Calculated properties

## the aqueous half-reaction [WO2Cl2(OH)2]²⁻ + e⁻ ⇌ [WO3Cl2]³⁻ + H2O
LC-ωPBE-D3(BJ)/SMD//B3LYP-D4 with no outer waters and a literature proton hydration energy results
remark: the same calculation in ωB97M-V/SMD missed its lab check; the method's mean absolute error on like measurements is 0.44 V
standard reduction potential vs SHE: -2.39 V

## amorphous InGaZnO_x (In/Ga/Zn molar ratio 1/4/1), O atom (bonded to 1 In, 1 Ga and 1 Zn; 3.86 Å from the defect) at an O vacancy (charge +2; the missing O was bonded to 3 Ga; nearest metals Ga at 1.7 Å, Ga at 2.3 Å, Ga at 2.3 Å, Ga at 3.4 Å and Ga at 3.6 Å)
LAK on r2SCAN geometries results
remark: such values missed their lab check; a learned potential made the glass
quadrupole coupling C_Q of ¹⁷O: 4.90 MHz

## pre-reaction complex of the gas-phase abstraction Sn(N(CH3)2)4 + CH3 → Sn(CH3NCH2)(N(CH3)2)3 + CH4, doublet state
ωB97X-D3(BJ) results
entropy at 298 K and 1 bar relative to the separated reactants: -95.2 J/(mol K)
total Hirshfeld charge on the first reactant's atoms: 0.01 e
net spin population on the first reactant's atoms: 0.02

## gaseous P(NHMe)3⁺, doublet, cation of: tris(methylamino)phosphine
ωB97X-D3(BJ) results
zero-point energy: 4.547 eV